O-deficient site (V_O) with 2 H added, close to the monoclinic HfO₂(001)/a-SiO₂ interface, 0.2 Å from interface 1 in m-HfO₂ by HISS (remark: one site in one model; a metastable level in HSE06; the passivant doesn't stay bonded at the defect; a nearby site is lower; a lower state of another sort isn't counted; includes a wider rearrangement of the stack; the same calculation in HSE06 missed its lab check) -> height of the +3/+2 charge-state transition level above the valence band maximum of monoclinic HfO₂ 1.41 eV